Computed values

MACE-MPA-0 (machine-learned potential) gives Hf4Sn2Bi5Sb [Fmm2] a volume per atom of 25.7 A^3/atom.
PBEsol predicts that hcp Rh [P63/mmc, no. 194] (under an applied pressure of 8 GPa) has a room-temperature resistivity of 7.0 μΩ·cm. When Rh (Fm-3m) at ambient pressure is measured, the resistivity is 4.51 μΩ cm (annealed).
r2SCAN gives Cr6O [P-31m] (remark: without LO-TO splitting) a maximum zone-center phonon frequency (no LO-TO splitting) of 592 cm^-1.
PBEsol gives triclinic Al3In2P4Sb [P1, no. 1] a reciprocal of the direction-averaged inverse hole effective mass of 0.246 m_0, a G_VRH of 36.39 GPa, an E_VRH of 93.28 GPa, a highest zone-center phonon frequency of the computed cell of 427.5 cm^-1, an excess enthalpy over a mechanical mixture of I-4 In5P4Sb and I-4 Al5P4Sb of 3.618 meV atom⁻¹ and a Poisson's ratio (Voigt–Reuss–Hill average) of 0.282.
r2SCAN gives monoclinic Ca3Ge4Sr [Cm, no. 8] (-1% uniaxial strain parallel to [100]) a longest Ge bond length in the first coordination shell of 2.616 Å and a mean ε_trans of 0.209 %.
HSE06+D3(BJ) predicts that trigonal HfSSe [P3m1, no. 156] has a computed bandgap of 0.87 eV.
r2SCAN+D3(BJ)-ATM gives Sr4AsBiO [I4mm] a volume per atom of 29.5 A^3/atom.
PBEsol gives BiO2 [C2/c] a static dielectric constant κ of 30.3.
r2SCAN+rVV10 gives SnMoS2Se2 [P-6m2] a unit cell dimension a of 3.448 Å, a c of 12.55 Å, a mass density of 5.614 g/cm^3 and a nearest-neighbor distance averaged over all atoms of 2.564 Å.
PBEsol gives Li2AgGa3O6 [C2/m] (remark: doubtful) a reciprocal of the direction-averaged inverse hole effective mass of 1.610 m_0.
HSE06 predicts that CaPtSe6 [P-1] has a computed bandgap of 0.92 eV.
r2SCAN+SOC predicts that CGaTa2 MAX phase [P63/mmc, no. 194] (+2.4% strain along [1-100], no Poisson relaxation) has a density of states within about 0.2 eV of the Fermi energy of 0.406 states/eV per atom, a strain energy of 8.501 meV atom⁻¹ and a σ (uniaxial, tension positive) of 7.666 GPa.
r2SCAN predicts that monoclinic Be2Br5ClRb2 [Cm, no. 8] has a mean Cl NN distance of 2.051 Å and a mean Br NN distance of 2.168 Å.
PBEsol gives orthorhombic P3PdSi2 [Imm2, no. 44] an E_f of -0.29 eV/atom.
r2SCAN gives hexagonal AlCOSc [P63mc, no. 186] (-0.8% uniaxial strain parallel to [1-100]) a computed bandgap of 1.45 eV.
PBEsol gives tetragonal HfIn2Ti3 [P4/mmm, no. 123] (remark: doubtful) a c-axis Drude plasma frequency of 2.482 eV and a product of resistivity and electron mean free path along the c direction of 30.00 10⁻¹⁶ Ω m².